DFT results

crystal  case  functional  remark  N<sub>broken</sub> (back bonds, per cell)
initially clean W(110) after adsorption of 7.1 F atoms per nm²  simulation cell with a 0.85 nm² cross-section parallel to the surface  r²SCAN+rVV10  -  0.0
H-terminated Si(100)-(2×1), one H per dimer atom, after substituting I for 5.1 H per nm²  simulation cell with a 1.18 nm² cross-section parallel to the surface  r²SCAN+rVV10  -  0.0
O/c-TaN(100) (cubic phase) with 15.6 O atoms nm⁻² adsorbed on the originally clean surface  simulation cell with a 0.77 nm² cross-section parallel to the surface  r²SCAN+rVV10  a rebuilt layer, which a real surface needn't reach; r2SCAN+rVV10's magnetism here may be an artefact; the slab may be too thin; the starting surface has a lower form  20
reconstructed clean β-Ga<sub>2</sub>O<sub>3</sub>(010) surface after replacement of 7.3 O atoms per nm² with 2 F each  simulation cell with a 1.37 nm² cross-section parallel to the surface  r²SCAN+rVV10  a rebuilt layer, which a real surface needn't reach  8
hydroxylated m-ZrO<sub>2</sub>(-111) (4.5 bridging OH/nm²) after adsorption of 4.5 HF/nm²  simulation cell with a 1.33 nm² cross-section parallel to the surface  r²SCAN+rVV10  a rebuilt layer, which a real surface needn't reach  6
S-covered NiAl(110) at a coverage of 4.3 S atoms/nm², starting from the clean surface  simulation cell with a 0.92 nm² cross-section parallel to the surface  r²SCAN+rVV10  -  0.0
initially bare anatase TiO2(101), after replacing 7.8 O per nm² by S  1.16 nm² cell  r²SCAN+rVV10  -  0.0
initially bare Si0.5Ge0.5(100), with buckled dimers (p(2×2)), after adsorbing 0.8 HF per nm²  1.23 nm² cell  r²SCAN+rVV10  one random arrangement of the alloy  0.0
a rearranged form of α-cristobalite SiO2(101) with NH2, after replacing 3.7 NH2 per nm² by Cl  1.63 nm² cell  r²SCAN+rVV10  the surface is metastable, as it has a lower form  0.0
TiN(111), with a full layer of O in the places of the next N, after adsorbing 19.4 Cl per nm²  simulation cell with a 0.93 nm² cross-section parallel to the surface  r²SCAN+rVV10  a rebuilt layer, which a real surface needn't reach  45
initially bare diamond(100), with symmetric dimers (2×1), after adsorbing 15.8 O per nm²  1.01 nm² cell  r²SCAN+rVV10  a rebuilt layer, which a real surface needn't reach; r2SCAN+rVV10's magnetism here may be an artefact  16
GaN(0001) with 75% of the surface Ga atoms terminated by OH and 25% by H<sub>2</sub>O, after replacement of 8.6 OH/nm² with F  simulation cell with a 1.05 nm² cross-section parallel to the surface  r²SCAN+rVV10  the polar slab has an unscreened field; the starting surface has a lower form  0.0
initially bare amorphous HfO<sub>2</sub> surface after substitution of 2 Cl for each of 5.0 O atoms per nm²  simulation cell with a 1.20 nm² cross-section parallel to the surface  r²SCAN+rVV10  a rebuilt layer, which a real surface needn't reach; one patch of a glass that a learned potential made  4
initially bare Cu(111), after adsorbing 4.6 H per nm²  0.66 nm² cell  r²SCAN+rVV10  -  0.0
hydroxylated bixbyite In2O3(111), with 3.4 bridging OH per nm², after adsorbing 2.3 HCl per nm²  1.78 nm² cell  r²SCAN+rVV10  a rebuilt layer, which a real surface needn't reach  5
initially clean Mo(110) after adsorption of 4.8 N atoms per nm²  simulation cell with a 0.84 nm² cross-section parallel to the surface  r²SCAN+rVV10  -  0.0
initially clean Pt(111) after adsorption of 11.2 O atoms per nm²  simulation cell with a 0.80 nm² cross-section parallel to the surface  r²SCAN+rVV10  a rebuilt layer, which a real surface needn't reach; r2SCAN+rVV10's magnetism here may be an artefact  11
initially clean Al(110) after adsorption of 6.7 Br atoms per nm²  simulation cell with a 0.90 nm² cross-section parallel to the surface  r²SCAN+rVV10  -  0.0
initially bare amorphous InGaZnO4, after replacing 1.7 O per nm² by 2 Br each  1.16 nm² cell  r²SCAN+rVV10  one patch of a glass that a learned potential made  0.0
4H-SiC(0001), with one H on each top Si atom, after adsorbing 24.4 O per nm²  0.98 nm² cell  r²SCAN+rVV10  a rebuilt layer, which a real surface needn't reach; on the hexagonally stacked one of this polytype's two terraces  40
initially bare bixbyite Y<sub>2</sub>O<sub>3</sub>(111) surface at an adsorbed HF coverage of 3.1 nm⁻²  simulation cell with a 1.94 nm² cross-section parallel to the surface  r²SCAN+rVV10  -  0.0
F-covered RuAl(110) at a coverage of 8.0 F atoms/nm², starting from the clean surface  simulation cell with a 1.00 nm² cross-section parallel to the surface  r²SCAN+rVV10  a rebuilt layer, which a real surface needn't reach; r2SCAN+rVV10's magnetism here may be an artefact  28
H-adsorbed monolayer MoS<sub>2</sub> at a coverage of 2.9 H nm⁻²  simulation cell with a 1.40 nm² cross-section parallel to the surface  r²SCAN+rVV10  -  0.0
initially bare InP(110), after adsorbing 12.2 Cl per nm²  1.47 nm² cell  r²SCAN+rVV10  a rebuilt layer, which a real surface needn't reach  16
initially clean Pd(110) after adsorption of 2.3 Cl atoms per nm²  simulation cell with a 0.86 nm² cross-section parallel to the surface  r²SCAN+rVV10  its electronic state is in doubt; r2SCAN+rVV10's magnetism here may be an artefact  0.0
hydroxylated rutile SnO2(110), with 4.7 terminal OH and 4.7 bridging OH per nm², after adsorbing 6.2 HF per nm²  1.29 nm² cell  r²SCAN+rVV10  sensitive to the slab's thickness  0.0
reconstructed hydroxylated hexagonal La<sub>2</sub>O<sub>3</sub>(0001) (OH-terminated) with 5.0 OH/nm² replaced by Br  simulation cell with a 1.20 nm² cross-section parallel to the surface  r²SCAN+rVV10  a rebuilt layer, which a real surface needn't reach  1
initially bare α-MoO3(010), after replacing 10.8 O per nm² by 2 F each  1.29 nm² cell  r²SCAN+rVV10  a rebuilt layer, which a real surface needn't reach; the slab may be too thin  2
AlN(10-10), with one OH on each top Al and one H on each top N, after adsorbing 1.1 HCl per nm²  simulation cell with a 0.93 nm² cross-section parallel to the surface  r²SCAN+rVV10  the starting surface has a lower form  0.0
initially clean Ni(111) after adsorption of 14.4 Cl atoms per nm²  simulation cell with a 0.62 nm² cross-section parallel to the surface  r²SCAN+rVV10  a rebuilt layer, which a real surface needn't reach; its electronic state is in doubt  16
β-Si3N4(0001) with 6.0 NH2 and 6.0 NH per nm², after replacing 4.0 NH2 per nm² by F  1.50 nm² cell  r²SCAN+rVV10  -  0.0
initially clean Ir(111) after adsorption of 11.8 Br atoms per nm²  simulation cell with a 0.76 nm² cross-section parallel to the surface  r²SCAN+rVV10  a rebuilt layer, which a real surface needn't reach  9